DFT results

| crystal | space group | theory | result | observed |
|---|---|---|---|---|
| trigonal YInSe3 | P3m1, #156 | r2SCAN+rVV10 | atomic volume 28.7 A^3/atom | - |
| Ba3Hf2S7 | Cmmm | r2SCAN+SOC | spin splitting of the valence band 0.00 meV; k-linear spin-splitting coefficient of the valence band 0.00 eV Å; SOC-induced conduction-band spin splitting 0.00 meV; spin-splitting strength α in the conduction band 0.00 eV Å | - |
| monoclinic GaBrCl | C2/m, #12 | r2SCAN+rVV10 | density-of-states mass of conduction electrons 0.86 m_0; electron effective density of states (Nc) at room temperature 2e+19 per cm³; energy distance from the lowest conduction band to the next 0.88 eV; hole eff. mass 1.3 m_0; hole density-of-states effective mass 4.3 m_0; effective density of states for holes at room temperature 2.2e+20 per cm³ | - |
| rhombohedral LaMgIn4O8 | R3m, #160 | DFT (r2SCAN) | La 5d partial density of states at the Fermi level per eV per La atom 0.033; La 4f partial density of states at the Fermi level per eV per La atom 0.026; In 5s partial density of states at the Fermi level per eV per In atom 0.13; In 5p partial density of states at the Fermi level per eV per In atom 0.052; O 2p partial density of states at the Fermi level per eV per O atom 0.060 | - |
| RbAsS3 | P21 | r2SCAN+rVV10 | ΔE(VB1–VB2) 0.23 eV | - |
| BaAu2AlSn | P4/nmm | DFT (r2SCAN) | volumetric mass density 9.19 g/cm3 | - |
| CsK2TeF | P4/mmm | hybrid DFT (HSE06) | calculated band gap 2.89 eV | - |
| trigonal SnS | P3m1, #156 | r2SCAN+rVV10 | calculated spin-orbit-corrected direct band-gap energy 1.58 eV | SnS (orthorhombic, Pnma): smallest direct gap 1.3 eV |
| tetragonal Mg2Pd9Zn | P4/mmm, #123 | DFT (r2SCAN) | ⟨ε2^inter⟩ (800–2500 nm) 36 | - |
| monoclinic Ba3Ce2UN6 | C2/m, #12 | DFT (r2SCAN) | μ_0M_s 0.068 T; spin polarization P at the Fermi energy 40 % | - |
| monoclinic Os2OBr8 | C2/m, #12 | r2SCAN+rVV10 | density-of-states mass of conduction electrons 4.4 m_0; electron effective density of states (Nc) at room temperature 2.3e+20 per cm³; splitting between the lowest CB and the next like-spin CB 0.06 eV; hole eff. mass 1.5 m_0; hole density-of-states effective mass 1.6 m_0; effective density of states for holes at room temperature 5.1e+19 per cm³ | - |
| monoclinic BaMg3Au | P21/m, #11 | DFT (r2SCAN) | Ba 5d partial density of states at the Fermi level per eV per Ba atom 0.80; Au 5d partial density of states at the Fermi level per eV per Au atom 0.037 | - |